{"formula": "SnTaS2", "sg": "P-6m2", "case": "119Sn Mössbauer resonance", "xc": "r²SCAN", "Sn isomer shift δ (vs. CaSnO3 or SnO2) [mm/s]": 3.10, "tin quadrupole splitting Δ [mm/s]": -1.34, "electric field gradient Vzz at Sn [×10²¹ V/m²]": 16.2, "quadrupole asymmetry parameter for tin": 0.00}
{"formula": "Ti6Sn2N", "sg": "P-3m1", "case": "119Sn Mössbauer resonance", "xc": "r²SCAN", "Sn isomer shift δ (vs. CaSnO3 or SnO2) [mm/s]": 1.49, "tin quadrupole splitting Δ [mm/s]": -0.06, "electric field gradient Vzz at Sn [×10²¹ V/m²]": 0.72, "quadrupole asymmetry parameter for tin": 0.00}
{"formula": "SrMgPdSn2", "sg": "I-4m2", "case": "119Sn Mössbauer resonance", "xc": "r²SCAN", "Sn isomer shift δ (vs. CaSnO3 or SnO2) [mm/s]": 1.87, "tin quadrupole splitting Δ [mm/s]": 0.94, "electric field gradient Vzz at Sn [×10²¹ V/m²]": -10.9, "quadrupole asymmetry parameter for tin": 0.49}
{"formula": "Bi3SnO7", "sg": "C2221", "case": "119Sn Mössbauer resonance", "xc": "r²SCAN", "Sn isomer shift δ (vs. CaSnO3 or SnO2) [mm/s]": 0.15, "tin quadrupole splitting Δ [mm/s]": -0.29, "electric field gradient Vzz at Sn [×10²¹ V/m²]": 3.20, "quadrupole asymmetry parameter for tin": 0.83}